Within LDA, Co9MoV2 [P-3m1] (remark: doubtful: it includes the strain energy of another functional's geometry) is found to have an energy of mixing from VCo3 and MoCo3 in the Pm-3m structure of -2.191 meV/atom.